First-principles data

CaCd2As2 (0001)/hexagonal CdSe (0001)A
functional: r²SCAN+rVV10 with HSE06 band edges
VBO (CaCd2As2 relative to CdSe): 1.27 eV
CBO (CaCd2As2 relative to CdSe): 0.722 eV

Cmce BaSiN2(010) on C2/c Ta2O5(100)
functional: r²SCAN+rVV10 with HSE06 band edges
VBO (BaSiN2 relative to Ta2O5): 4.21 eV
CBO (BaSiN2 relative to Ta2O5): 3.66 eV

Ag2BaS2 (10-11)/RuSb2 (010)
functional: r²SCAN+rVV10 with HSE06 band edges
VBO (Ag2BaS2 relative to RuSb2): -0.385 eV
CBO (Ag2BaS2 relative to RuSb2): 1.08 eV

CaZnF4 (001)/Si (110), lattice match 4
functional: r²SCAN+rVV10 with HSE06 band edges
VBO (CaZnF4 relative to Si): -5.37 eV
CBO (CaZnF4 relative to Si): 1.34 eV

cubic GeTe (100)/InGaO3 (11-20)
functional: r²SCAN+rVV10 with HSE06 band edges
VBO (GeTe relative to InGaO3): 3.29 eV
CBO (GeTe relative to InGaO3): 0.278 eV

BiI3 (0001)/Si (111)
functional: r²SCAN+rVV10 with HSE06 band edges
VBO (BiI3 relative to Si): -0.553 eV
CBO (BiI3 relative to Si): 0.333 eV

Ga2AsP (100) [zincblende (110)]/CuInS2 (110)
functional: r²SCAN+rVV10 with HSE06 band edges
VBO (Ga2AsP relative to CuInS2): 0.399 eV
CBO (Ga2AsP relative to CuInS2): 0.970 eV

P63mc ZnO(10-10) on I41/amd GdVO4(110)
functional: r²SCAN+rVV10 with HSE06 band edges
remark: 4f levels left out
VBO (ZnO relative to GdVO4): 0.852 eV
CBO (ZnO relative to GdVO4): -1.09 eV

cubic GeTe (111)/La2O2Se (0001)
functional: r²SCAN+rVV10 with HSE06 band edges
VBO (GeTe relative to La2O2Se): 0.805 eV
CBO (GeTe relative to La2O2Se): -2.18 eV

Li3P (0001)/GeS (100)
functional: r²SCAN+rVV10 with HSE06 band edges
VBO (Li3P relative to GeS): -0.154 eV
CBO (Li3P relative to GeS): -0.558 eV

SiO2 (001) [P41212]/Ge (111), lattice match 2
functional: r²SCAN+rVV10 with HSE06 band edges
VBO (SiO2 relative to Ge): -3.70 eV
CBO (SiO2 relative to Ge): 3.18 eV

MgAl2O4 (111)/Ca2SnO4 (010)
functional: r²SCAN+rVV10 with HSE06 band edges
VBO (MgAl2O4 relative to Ca2SnO4): -1.10 eV
CBO (MgAl2O4 relative to Ca2SnO4): 1.70 eV